First-principles data

We ran r²SCAN+rVV10 on a (111) slab of Fe1 Li2 O4 (space group Fd-3m, #227) (atoms: as cut) and found that its ionisation energy I at the semilocal level is 1.80 eV and its electron affinity (semilocal DFT) is 0.73 eV.
We ran r²SCAN+rVV10 on a (001) slab of ordered CsMg0.5Zn0.5As (space group P-4m2, #115) and found that its ionisation energy I at the semilocal level is 1.26 eV and its electron affinity (semilocal DFT) is 0.40 eV.
We ran r²SCAN+rVV10 on the (100) surface of Rb2WS4 (space group C2/m) (against: water) and found that its ionisation energy I at the semilocal level is 4.91 eV and its electron affinity (semilocal DFT) is 2.77 eV.
When a (201) slab of Li6 Mg1 Te4 (space group P42/nmc, #137) (against: InP) is calculated with r²SCAN+rVV10, the ionisation energy I at the semilocal level is 4.91 eV and the electron affinity (semilocal DFT) is 1.91 eV.